Relaxed structures from a DFT study of interstitial H at the P core of the Lomer edge dislocation in GaP (F-43m)

They can include metastable forms and reference structures, such as a clean host or a free molecule. Learned potentials proposed many of the starting structures, and made any amorphous part.

The defect in the dipole's cell (Ga280HP280, charge +1), relaxed in r2SCAN:
561
Lattice="19.1433 -19.3605 -1.9294 19.1434 19.3605 1.9258 0 0 15.4207" pbc="T T T"
Ga 19.178 -17.29 0.004
P 17.37 -15.864 0
P 21.195 -15.91 -0.001
Ga 19.656 -11.761 0.001
Ga 23.503 -11.786 0.008
Ga 15.908 -11.664 0
Ga 12.147 -11.507 -0.003
P 21.594 -10.383 -0.001
P 25.499 -10.448 0.002
P 10.208 -10.256 -0.002
P 14.076 -10.259 -0.002
P 17.819 -10.332 -0.001
Ga 8.296 -6.414 -0.001
Ga 12.118 -6.413 -0.002
Ga 15.869 -6.308 -0.002
Ga 19.588 -6.219 -0.002
Ga 23.443 -6.207 -0.002
Ga 31.294 -6.155 0.009
Ga 27.366 -6.132 -0.001
P 10.206 -5.159 -0.001
P 6.459 -5.022 -0.001
P 13.954 -5.023 -0.001
P 17.655 -4.839 -0.002
P 21.465 -4.826 -0.002
P 25.348 -4.772 -0.002
P 33.319 -4.813 0.028
P 29.337 -4.666 0.002
Ga 8.999 -1.189 -0.001
Ga 11.42 -1.19 -0.001
Ga 5.334 -0.789 0
Ga 15.09 -0.791 -0.002
Ga 1.482 -0.706 0.005
Ga 18.944 -0.715 -0.002
Ga 22.827 -0.67 -0.002
Ga 26.775 -0.576 -0.001
Ga 31.899 -0.583 0.003
Ga 35.865 -0.645 0.013
P 18.796 -18.644 1.926
Ga 17.588 -14.498 1.926
Ga 21.403 -14.543 1.925
P 23.412 -13.194 1.925
P 19.547 -13.134 1.925
P 15.837 -12.992 1.926
Ga 10.208 -8.965 1.926
Ga 14.066 -8.965 1.926
Ga 17.821 -8.991 1.926
Ga 21.595 -8.992 1.925
Ga 25.485 -9.017 1.926
P 8.274 -7.705 1.927
P 12.14 -7.703 1.926
P 15.944 -7.623 1.926
P 19.687 -7.587 1.926
P 23.529 -7.61 1.925
P 27.417 -7.563 1.927
Ga 10.207 -3.88 1.927
Ga 6.58 -3.715 1.927
Ga 13.837 -3.715 1.926
Ga 17.463 -3.482 1.926
Ga 21.281 -3.452 1.925
Ga 25.216 -3.374 1.925
Ga 33.472 -3.375 1.928
Ga 29.334 -3.23 1.926
P 8.452 -2.426 1.927
P 11.963 -2.428 1.927
P 4.922 -2.125 1.927
P 15.496 -2.128 1.926
P 19.283 -2.064 1.926
P 23.141 -2.033 1.925
P 35.564 -2.033 1.923
P 27.147 -1.929 1.925
P 31.544 -1.933 1.928
Ga 7.865 1.833 1.927
Ga 12.559 1.829 1.926
Ga 3.894 2.019 1.929
Ga 16.531 2.011 1.926
Ga 20.389 2.058 1.926
Ga 24.174 2.118 1.926
Ga 34.532 2.127 1.932
Ga 27.7 2.575 1.925
Ga 31.001 2.575 1.927
P 10.209 2.983 1.927
P 5.994 3.333 1.927
P 14.427 3.328 1.926
P 18.375 3.439 1.926
P 22.193 3.491 1.926
P 25.757 3.771 1.925
P 32.944 3.772 1.924
P 29.351 4.12 1.924
Ga 8.269 7.415 1.929
Ga 12.146 7.409 1.928
Ga 16.067 7.55 1.927
Ga 19.905 7.585 1.926
Ga 23.651 7.69 1.926
Ga 27.413 7.855 1.924
P 10.206 8.877 1.929
P 14.066 8.898 1.928
P 17.966 8.969 1.927
P 21.738 9.023 1.926
P 25.481 9.1 1.925
Ga 16.107 13.137 1.929
Ga 19.97 13.134 1.928
Ga 23.688 13.052 1.924
P 18.089 14.528 1.93
P 21.899 14.524 1.926
Ga 19.179 -17.29 3.847
Ga 23.503 -11.787 3.843
P 25.499 -10.449 3.848
P 17.37 -15.864 3.851
P 21.195 -15.91 3.851
Ga 19.656 -11.762 3.85
Ga 15.908 -11.664 3.852
Ga 12.147 -11.507 3.855
P 21.594 -10.383 3.851
P 10.208 -10.256 3.855
P 14.076 -10.259 3.854
P 17.819 -10.332 3.853
Ga 8.297 -6.414 3.854
Ga 12.119 -6.413 3.854
Ga 15.87 -6.308 3.854
Ga 19.589 -6.218 3.853
Ga 23.445 -6.207 3.852
Ga 27.372 -6.128 3.853
Ga 31.316 -6.132 3.852
P 10.207 -5.159 3.854
P 6.461 -5.023 3.854
P 13.954 -5.023 3.854
P 17.655 -4.839 3.853
P 21.466 -4.826 3.853
P 25.352 -4.771 3.852
P 33.347 -4.775 3.852
P 29.346 -4.66 3.853
Ga 8.999 -1.188 3.854
Ga 11.42 -1.189 3.854
Ga 5.332 -0.788 3.855
Ga 15.09 -0.791 3.853
Ga 1.479 -0.709 3.856
Ga 18.945 -0.715 3.853
Ga 22.828 -0.67 3.853
Ga 35.879 -0.664 3.851
Ga 26.777 -0.575 3.853
Ga 31.917 -0.575 3.852
P 7.429 0.517 3.854
P 12.99 0.514 3.854
P 3.525 0.669 3.855
P 16.895 0.665 3.853
P 20.77 0.712 3.853
P 24.656 0.784 3.853
P 34.049 0.783 3.851
P 28.229 1.292 3.852
P 30.47 1.293 3.852
Ga 10.208 4.448 3.854
Ga 6.154 4.717 3.854
Ga 14.265 4.71 3.854
Ga 18.164 4.805 3.853
Ga 21.977 4.851 3.853
Ga 25.659 5.093 3.853
Ga 33.043 5.097 3.852
Ga 29.35 5.368 3.852
P 8.248 5.968 3.854
P 12.168 5.965 3.854
P 16.154 6.155 3.854
P 20.017 6.219 3.853
P 23.722 6.366 3.853
P 27.418 6.572 3.853
P 31.283 6.572 3.852
Ga 10.199 10.317 3.858
Ga 14.073 10.327 3.856
Ga 17.963 10.356 3.855
Ga 21.737 10.363 3.853
Ga 25.491 10.394 3.852
P 16.029 11.741 3.857
P 23.611 11.738 3.852
P 12.132 11.782 3.863
P 19.869 11.769 3.855
Ga 18.282 15.909 3.855
Ga 22.1 15.88 3.854
P 20.278 17.3 3.853
Ga 21.435 -14.503 5.748
P 18.806 -18.63 5.79
Ga 17.586 -14.495 5.773
P 23.433 -13.174 5.768
P 19.55 -13.132 5.777
P 15.837 -12.99 5.781
Ga 10.208 -8.963 5.782
Ga 14.067 -8.965 5.781
Ga 17.822 -8.993 5.78
Ga 21.597 -8.993 5.778
Ga 25.482 -9.022 5.777
P 8.273 -7.704 5.782
P 12.141 -7.703 5.782
P 15.946 -7.624 5.781
P 19.688 -7.588 5.78
P 23.529 -7.611 5.779
P 27.415 -7.566 5.778
Ga 10.207 -3.88 5.782
Ga 6.58 -3.715 5.782
Ga 13.837 -3.715 5.782
Ga 17.463 -3.482 5.781
Ga 21.281 -3.452 5.78
Ga 25.216 -3.374 5.78
Ga 33.471 -3.375 5.776
Ga 29.334 -3.23 5.779
P 8.452 -2.426 5.781
P 11.963 -2.428 5.782
P 4.922 -2.125 5.782
P 15.496 -2.128 5.781
P 19.283 -2.064 5.781
P 23.141 -2.033 5.78
P 35.564 -2.033 5.78
P 27.147 -1.929 5.78
P 31.544 -1.934 5.776
Ga 7.865 1.833 5.781
Ga 12.559 1.829 5.781
Ga 3.894 2.019 5.78
Ga 16.531 2.011 5.781
Ga 20.389 2.058 5.781
Ga 24.174 2.118 5.78
Ga 34.532 2.128 5.769
Ga 27.7 2.575 5.779
Ga 31.001 2.575 5.777
P 10.209 2.983 5.781
P 5.995 3.332 5.781
P 14.427 3.328 5.781
P 18.375 3.439 5.781
P 22.193 3.491 5.781
P 25.757 3.771 5.78
P 32.944 3.772 5.779
P 29.351 4.12 5.78
Ga 8.268 7.413 5.78
Ga 12.146 7.409 5.781
Ga 16.068 7.549 5.781
Ga 19.906 7.585 5.781
Ga 23.651 7.691 5.78
Ga 27.413 7.855 5.78
P 10.205 8.873 5.781
P 14.067 8.897 5.782
P 17.967 8.968 5.782
P 21.739 9.024 5.781
P 25.481 9.101 5.781
Ga 16.111 13.149 5.782
Ga 19.97 13.139 5.781
Ga 23.689 13.052 5.781
P 18.091 14.534 5.781
P 21.902 14.524 5.782
Ga 19.279 -17.164 7.614
P 17.381 -15.863 7.707
P 21.267 -15.846 7.677
Ga 19.66 -11.763 7.704
Ga 23.502 -11.789 7.704
Ga 15.91 -11.664 7.709
Ga 12.148 -11.506 7.71
P 21.596 -10.383 7.707
P 25.499 -10.45 7.706
P 10.209 -10.255 7.71
P 14.078 -10.259 7.709
P 17.822 -10.334 7.708
Ga 8.295 -6.413 7.71
Ga 12.118 -6.412 7.709
Ga 15.87 -6.308 7.709
Ga 19.589 -6.219 7.708
Ga 23.443 -6.208 7.707
Ga 31.294 -6.155 7.696
Ga 27.365 -6.134 7.705
P 10.206 -5.159 7.709
P 6.459 -5.022 7.71
P 13.954 -5.023 7.709
P 17.655 -4.839 7.708
P 21.465 -4.826 7.708
P 25.348 -4.772 7.707
P 33.319 -4.813 7.676
P 29.336 -4.667 7.702
Ga 8.999 -1.189 7.709
Ga 11.42 -1.19 7.71
Ga 5.334 -0.789 7.71
Ga 15.091 -0.791 7.708
Ga 1.481 -0.705 7.708
Ga 18.944 -0.715 7.708
Ga 22.827 -0.67 7.708
Ga 26.775 -0.576 7.706
Ga 31.898 -0.584 7.701
Ga 35.865 -0.643 7.689
P 7.43 0.518 7.71
P 12.99 0.514 7.709
P 3.528 0.671 7.709
P 16.895 0.665 7.708
P 20.77 0.712 7.708
P 24.655 0.784 7.708
P 34.034 0.785 7.696
P 28.228 1.292 7.707
P 30.468 1.293 7.705
Ga 10.212 4.449 7.707
Ga 6.162 4.72 7.705
Ga 14.267 4.71 7.709
Ga 18.164 4.805 7.709
Ga 21.977 4.851 7.708
Ga 25.659 5.094 7.706
Ga 33.048 5.091 7.71
Ga 29.352 5.368 7.707
P 8.253 5.97 7.708
P 12.17 5.966 7.709
P 16.154 6.155 7.709
P 20.017 6.219 7.709
P 23.722 6.366 7.707
P 27.419 6.572 7.708
P 31.288 6.568 7.71
Ga 10.199 10.316 7.705
Ga 14.072 10.327 7.708
Ga 17.963 10.356 7.708
Ga 21.737 10.363 7.708
Ga 25.49 10.394 7.709
P 16.028 11.741 7.706
P 23.611 11.738 7.709
P 12.132 11.781 7.7
P 19.869 11.769 7.707
Ga 18.282 15.909 7.708
Ga 22.099 15.88 7.709
P 20.278 17.301 7.711
P 35.485 -2.139 9.547
P 19.191 -18.363 9.639
Ga 17.594 -14.495 9.636
Ga 21.428 -14.509 9.635
P 23.431 -13.179 9.635
P 19.552 -13.131 9.636
P 15.841 -12.993 9.637
Ga 10.208 -8.963 9.637
Ga 14.067 -8.964 9.636
Ga 17.823 -8.993 9.636
Ga 21.596 -8.994 9.635
Ga 25.481 -9.023 9.635
P 8.273 -7.704 9.637
P 12.14 -7.702 9.637
P 15.946 -7.624 9.636
P 19.688 -7.588 9.636
P 23.528 -7.612 9.635
P 27.413 -7.566 9.634
Ga 10.205 -3.879 9.636
Ga 6.576 -3.714 9.637
Ga 13.838 -3.716 9.636
Ga 17.462 -3.482 9.636
Ga 21.279 -3.452 9.636
Ga 33.387 -3.456 9.603
Ga 25.21 -3.376 9.635
Ga 29.308 -3.243 9.631
P 8.449 -2.424 9.637
P 11.963 -2.43 9.636
P 4.917 -2.122 9.64
P 15.495 -2.128 9.636
P 19.282 -2.064 9.636
P 23.139 -2.033 9.636
P 27.139 -1.93 9.634
P 31.512 -1.95 9.622
Ga 7.88 1.835 9.634
Ga 12.561 1.829 9.636
Ga 3.921 2.023 9.627
Ga 16.532 2.011 9.636
Ga 20.39 2.058 9.636
Ga 24.175 2.119 9.635
Ga 34.547 2.111 9.607
Ga 27.699 2.579 9.631
Ga 31.005 2.571 9.63
P 10.214 2.985 9.636
P 6.011 3.337 9.635
P 14.428 3.328 9.637
P 18.376 3.439 9.636
P 22.194 3.491 9.636
P 25.757 3.773 9.634
P 32.957 3.76 9.64
P 29.357 4.118 9.635
Ga 8.27 7.414 9.635
Ga 12.146 7.409 9.636
Ga 16.067 7.55 9.636
Ga 19.905 7.585 9.636
Ga 23.651 7.69 9.635
Ga 27.413 7.855 9.636
P 10.206 8.877 9.635
P 14.066 8.898 9.635
P 17.966 8.969 9.636
P 21.739 9.023 9.635
P 25.481 9.1 9.636
Ga 16.107 13.138 9.635
Ga 19.97 13.134 9.635
Ga 23.688 13.053 9.637
P 18.089 14.529 9.632
P 21.899 14.524 9.637
P 17.383 -15.862 11.565
P 21.269 -15.845 11.594
Ga 19.66 -11.763 11.567
Ga 23.502 -11.789 11.567
Ga 15.91 -11.664 11.564
Ga 12.148 -11.506 11.564
P 21.596 -10.383 11.564
P 25.498 -10.45 11.564
P 10.209 -10.255 11.564
P 14.077 -10.259 11.563
P 17.822 -10.334 11.564
Ga 8.294 -6.413 11.565
Ga 12.117 -6.412 11.564
Ga 15.869 -6.308 11.564
Ga 19.588 -6.219 11.563
Ga 23.442 -6.209 11.563
Ga 31.291 -6.155 11.563
Ga 27.363 -6.135 11.563
P 10.205 -5.158 11.564
P 6.458 -5.021 11.565
P 13.953 -5.023 11.564
P 17.655 -4.839 11.563
P 21.464 -4.826 11.563
P 25.347 -4.773 11.563
P 33.316 -4.805 11.563
P 29.333 -4.667 11.563
Ga 9.007 -1.191 11.564
Ga 11.425 -1.193 11.564
Ga 35.269 -1.071 11.561
Ga 5.363 -0.786 11.565
Ga 15.091 -0.791 11.564
Ga 1.559 -0.749 11.567
Ga 18.944 -0.715 11.564
Ga 22.825 -0.67 11.563
Ga 26.769 -0.577 11.563
Ga 31.809 -0.61 11.562
P 7.448 0.522 11.565
P 12.991 0.514 11.564
H 37.008 0.463 11.568
P 3.565 0.679 11.565
P 16.896 0.665 11.564
P 20.769 0.712 11.563
P 24.653 0.784 11.563
P 33.979 0.803 11.561
P 28.213 1.298 11.562
P 30.448 1.3 11.562
Ga 10.212 4.45 11.564
Ga 6.165 4.72 11.565
Ga 14.267 4.71 11.564
Ga 18.164 4.805 11.564
Ga 21.977 4.851 11.564
Ga 25.66 5.094 11.563
Ga 33.05 5.094 11.562
Ga 29.354 5.367 11.563
P 8.255 5.972 11.564
P 12.17 5.967 11.564
P 16.154 6.156 11.564
P 20.017 6.219 11.564
P 23.723 6.366 11.563
P 27.42 6.571 11.563
P 31.289 6.569 11.562
Ga 10.197 10.315 11.563
Ga 14.067 10.324 11.563
Ga 17.961 10.354 11.564
Ga 21.737 10.361 11.563
Ga 25.49 10.394 11.564
P 16.023 11.737 11.562
P 23.61 11.737 11.564
P 12.129 11.782 11.561
P 19.868 11.766 11.562
Ga 18.279 15.878 11.573
Ga 22.09 15.88 11.565
P 20.258 17.304 11.565
Ga 19.281 -17.162 11.662
P 18.806 -18.631 13.483
Ga 17.586 -14.494 13.5
Ga 21.435 -14.503 13.523
P 23.434 -13.174 13.503
P 19.55 -13.132 13.495
P 15.837 -12.991 13.491
Ga 10.208 -8.963 13.491
Ga 14.067 -8.965 13.491
Ga 17.822 -8.992 13.492
Ga 21.596 -8.994 13.492
Ga 25.481 -9.022 13.493
P 8.273 -7.704 13.492
P 12.14 -7.703 13.491
P 15.945 -7.623 13.491
P 19.688 -7.588 13.491
P 23.528 -7.611 13.491
P 27.413 -7.566 13.492
Ga 10.205 -3.88 13.492
Ga 6.576 -3.715 13.493
Ga 13.837 -3.716 13.492
Ga 17.462 -3.482 13.491
Ga 21.279 -3.452 13.491
Ga 33.387 -3.456 13.523
Ga 25.21 -3.376 13.491
Ga 29.309 -3.242 13.495
P 8.449 -2.424 13.492
P 11.963 -2.43 13.493
P 4.917 -2.123 13.49
P 15.495 -2.128 13.491
P 19.282 -2.064 13.491
P 23.139 -2.033 13.491
P 27.139 -1.93 13.491
P 31.512 -1.949 13.503
Ga 7.88 1.836 13.495
Ga 12.561 1.829 13.492
Ga 3.922 2.023 13.502
Ga 16.531 2.011 13.491
Ga 20.389 2.058 13.491
Ga 24.175 2.119 13.492
Ga 34.549 2.113 13.515
Ga 27.699 2.579 13.494
Ga 31.006 2.571 13.494
P 10.214 2.985 13.493
P 6.012 3.338 13.494
P 14.428 3.329 13.492
P 18.376 3.439 13.492
P 22.194 3.491 13.491
P 25.757 3.773 13.492
P 32.957 3.759 13.484
P 29.357 4.118 13.49
Ga 8.269 7.414 13.493
Ga 12.145 7.409 13.492
Ga 16.066 7.55 13.492
Ga 19.905 7.585 13.491
Ga 23.651 7.69 13.491
Ga 27.413 7.854 13.49
P 10.206 8.877 13.492
P 14.065 8.898 13.492
P 17.966 8.968 13.492
P 21.738 9.023 13.491
P 25.481 9.1 13.491
Ga 16.093 13.129 13.492
Ga 19.972 13.128 13.492
Ga 23.687 13.052 13.491
P 18.08 14.513 13.491
P 21.896 14.523 13.492
P 35.485 -2.14 13.577
P 7.431 0.518 15.419
P 12.99 0.514 15.42
P 3.528 0.671 15.421
P 16.895 0.665 15.419
P 20.77 0.712 15.419
P 24.655 0.784 15.419
P 34.036 0.786 15.425
P 28.228 1.292 15.418
P 30.468 1.293 15.42
Ga 10.212 4.45 15.422
Ga 6.163 4.72 15.425
Ga 14.266 4.711 15.42
Ga 18.164 4.805 15.419
Ga 21.977 4.851 15.419
Ga 25.659 5.094 15.419
Ga 33.047 5.091 15.415
Ga 29.352 5.367 15.418
P 8.254 5.971 15.422
P 12.17 5.967 15.421
P 16.154 6.156 15.42
P 20.017 6.219 15.419
P 23.722 6.366 15.419
P 27.419 6.571 15.417
P 31.288 6.568 15.415
Ga 10.197 10.316 15.422
Ga 14.067 10.324 15.421
Ga 17.962 10.355 15.42
Ga 21.737 10.361 15.419
Ga 25.49 10.394 15.418
P 16.023 11.737 15.422
P 23.61 11.737 15.418
P 12.129 11.782 15.424
P 19.868 11.766 15.421
Ga 18.278 15.877 15.41
Ga 22.091 15.88 15.419
P 20.258 17.303 15.42
